Computed values

| Crystal | System | Functional | Remark | Direct MPE electron capture cross section at 300 K (initial charge +1) [cm²] |
|---|---|---|---|---|
| baddeleyite-type hafnium(IV) oxide | H_i–v_O complex, 3-coordinate O site, mean O–Hf bond length 2.08 Å, spin-only moments 0 μB (charge +1) and 1 μB (charge 0) | HISS + one-dimensional multiphonon theory with HSE06 coupling | one charge is never the lowest (negative U); from an extrapolated curve; other routes probably dominate; near or past the s-wave limit, so it only shows fast capture; such values missed their lab check badly, and real capture can be far faster | 1.2e-14 |